perovskite SrTiO3 with 4 Ca for Sr in 8 formula units, one quasi-random cell, (110) film at -2% biaxial strain, space group Pm
functional: r²SCAN+rVV10
remark: not checked against measurements; for one orientation of the dopants
⟨σ$_{∥}$⟩ (tension positive): -7.1 GPa

perovskite SrTiO3 with 4 Ca for Sr in 8 formula units, one quasi-random cell, (001) film clamped to the lattice of LaNiO3, space group Pm
functional: r²SCAN+rVV10
remark: not checked against measurements; for one orientation of the dopants
⟨σ$_{∥}$⟩ (tension positive): -4.5 GPa
applied biaxial strain (positive for tension): -1.60 %